Formula  Space group  Case  experiment  Functional  Remark  Calculated band gap [eV]
tetragonal Rb₂CsScF₆  #87  (110) biaxial strain, ε∥ = +2.4%, ε⊥ = 0  -  DFT (r2SCAN)  -  6.6
rhombohedral ScInAl₂O₆  #146  at the lattice parameters of ScGaAl₂O₆  -  DFT (PBEsol)  -  3.7
In2GeSiO7  Cm  -  -  PBE+D3  -  2.6
hexagonal Li₆PAs  #187  (101̄0) in-plane biaxial strain of +1.5%  -  DFT (PBEsol)  -  0.6
trigonal GeSb₄Te₇  -  (0001) in-plane biaxial strain of +1.2%  GeSb4Te7 (amorphous): optical gap 0.5 eV (film, optical transmission)  HSE06@PBE  doubtful: the step to a band edge, which was taken from another method's bands, may not hold here  0.2
LiBr  Pm-3m  -  LiBr (NaCl structure, Fm-3m): band gap 7.6 eV  DFT (PBEsol)  -  3.1
monoclinic GeSi₃  #11  -  -  optB88-vdW  -  0.4
ScSbTe₃  -  2D sheet  -  DFT (PBE)  -  1.0